DFT results

Q: What does r2SCAN with HSE06 band edges give for a NbSi2 contact on GaSb(001) (remark: this method failed a lab check: a barrier's change between two contacts on one III–V crystal; this method failed a lab check: a barrier's change between two nitrides or other such compounds on Si or Ge)?
A: The n-type barrier height is 0.48 eV and the p-type barrier height is 0.06 eV.

Q: What does r2SCAN with HSE06 band edges give for V3Sn on Ge(001) (remark: this method failed its lab check)?
A: The n-type barrier height is 0.57 eV and the p-type barrier height is 0.08 eV.

Q: What does r2SCAN+rVV10 with HSE06 band edges give for monolayer PtS2 on Ta(100) (remark: the sheet didn't stay whole; this method failed a lab check: a barrier's change between two contacts, against spectra)?
A: The n-type barrier height is 2.057 eV and the p-type barrier height is 0.593 eV.

Task: estimate the r2SCAN+rVV10 with HSE06 band edges result for Fm-3m ScSb(100) on Pnma CaH2(001) (remark: this method failed a lab check: a barrier's change between two metals on one substrate).
Answer: n-type barrier height 1.58 eV and p-type barrier height 2.55 eV

Q: What does r2SCAN+rVV10 with HSE06 band edges give for ScB2(10-11) on top of SrSnO3(001) (remark: this method failed a lab check: a barrier's change between two metals on one substrate)?
A: The n-type barrier height is -0.08 eV and the p-type barrier height is 3.65 eV.

Task: estimate the r2SCAN+rVV10 with HSE06 band edges result for ZrRu(110) on top of RuSi(110) (remark: this method failed a lab check: a barrier's change between two metals on one substrate).
Answer: n-type barrier height 0.43 eV and p-type barrier height 0.27 eV

Task: estimate the r2SCAN with HSE06 band edges result for a Hf2Cu contact on SiGe(110) (remark: this method failed its lab check).
Answer: n-type barrier height 0.59 eV and p-type barrier height 0.45 eV

Task: estimate the r2SCAN with HSE06 band edges result for a RhTe2 contact on Si(111) (remark: this method failed its lab check).
Answer: n-type barrier height 0.46 eV and p-type barrier height 0.66 eV